bilayer of GaSe-type Ga2SeTe (Se-Ga-Ga-Te from the bottom) on GaSe-type Ga2SeTe (Te-Ga-Ga-Se from the bottom) in AbbA AccA stacking, site order: bottom to top, uppercase = anion / HSE06-D3(BJ) on r2SCAN+rVV10 geometries (remark: not checked against measurements; sensitive to the layer spacing, which this method didn't relax) / energy relative to AbbA BaaB stacking 115.47 meV per unit cell
AlN(0001), with OH on three in four of the top Al atoms and H2O on the rest, after adsorbing 1.0 HF per nm², 1.00 nm² cell / RPBE//r2SCAN+rVV10 (remark: a rebuilt layer, which a real surface needn't reach; the polar slab has an unscreened field; the starting surface has a lower form) / modification-induced vacuum level shift, measured against the potential deep inside the slab 0.66 eV